With optB88-vdW//rev-vdW-DF2, we obtain for the reaction CH3OH* → CH3O* + H* on Ru(0001) precovered with 9.8 CO per nm² (1.02 nm² cell) (remark: the same calculation in rev-vdW-DF2 missed its lab check on clean surfaces' barriers; the barrier may be too high, as the path starts above the reactants' lowest state) a transition-state energy relative to the adsorbed reactant of 1.14 eV, a reverse activation energy relative to the separately adsorbed products of 1.52 eV and a TS energy shift, covered minus clean surface, gas-referenced of 0.03 eV.